Calculated properties

compound  system  theory  remark  result
h-BN  pair made of C substituting for B and a vacant B site, at the measured lattice, charge -1, spin 1/2, about Cs symmetry, nucleus: B with 3 N at 1.40 to 1.49 Å, 3.75 Å from the atom with the most spin  r2SCAN on HSE06 geometries  in a test radical the isotropic part was over 25% off the all-electron value  ¹¹B Fermi contact term A_iso 6.89 MHz; dipolar hyperfine coupling T of ¹¹B (A∥ = a_iso + 2T) 5.08 MHz
Si2Cl6/In0.5Ga0.5As(110) adsorption system with a bare substrate  coverage 0.69 per nm², intact  r2SCAN+rVV10  the alloy is an ordered stand-in; at best metastable, as a reacted form is lower in r2SCAN+rVV10  adsorption-induced deformation energy of the surface 0.71 eV; adsorbate strain energy (distortion/interaction analysis) 2.64 eV; interaction energy between the distorted adsorbate and distorted surface -4.20 eV; change in nonlocal dispersion energy on adsorption -0.64 eV